DFT results

intermetallic AuAgPd2In (R3m) by r2SCAN meta-GGA => mean atomic volume 17 Å³/atom
gamma-germanium nitride (Fd-3m), -2.4% biaxial strain in the (110) plane by PET-OMAD-S (machine-learned potential) => mean atomic volume 10 Å³/atom
PtNi7 (P-6m2) by DFT (PBEsol) => lowest zone-centre optic mode frequency (negative when imaginary) 111.2 cm-1
BaCaPBr (R-3m) by HSE06 hybrid DFT => calculated minimum direct energy gap 2.893 eV
intermetallic InFeIr2 (Fm-3m) by r2SCAN meta-GGA => net magnetic moment μ 1.2 μB per atom
intermetallic Mn8FeCoZn2 (I4/mmm) by DFT (PBEsol) (remark: not the ground state; doubtful) => crystallographic density Dx 8.584 g/cm3, mean nearest-neighbour distance 2.448 Å, a 3.543 Å, cell length c 21.11 Å, avg. 1NN shell distance (Mn site) 2.525 Å
gold aluminum oxide AuAlO2 (Pna21), on the lattice of AgAlO2 by DFT (PBEsol) => effective mass of electrons 0.73 mₑ
manganese aluminum boride MnAlB (C2/m) by AM05 (remark: doubtful: it includes the strain energy of another functional's geometry) => ΔEf -0.3 eV/atom
Hg3GeO4 (P1), +1.5% biaxial strain in the (100) plane by r2SCAN+D3(BJ) => calculated band gap 2.1 eV
C2H12F6N6Ti (C2/m), at 8 GPa by sX-LDA => calculated band gap 3.8 eV
Ni3SbI3 (Pm), on the lattice of Zn3SbI3 by LAK => calculated band gap 0.0 eV
Sn2SeTe (Cm), -0.5% uniaxial strain along [100] by B3LYP => calculated minimum direct energy gap 1.643 eV